Crystal, System, Functional, Remark, Electron Drude effective mass [mₑ], Drude plasma frequency [eV]
"Zr-doped InGaZnO4 (R3m, 25% of In sites substituted, 3.1×10²¹ cm⁻³)", "periodically doped crystal, Ga and Zn segregated by layer, neutral dopants, cell held at the pristine r2SCAN size and shape, no spin-orbit interaction", LAK on r2SCAN geometries, the same calculation in HSE06 missed its lab check, 0.747, 2.38
InGaZnO4 (R3m) with La on 25% of the Zn sites (3.1×10²¹ cm⁻³), "crystal with Ga and Zn in separate layers, periodic array of neutral dopants, at the undoped r2SCAN lattice, no spin-orbit coupling", LAK on r2SCAN geometries, the same calculation in HSE06 missed its lab check, 0.667, 2.52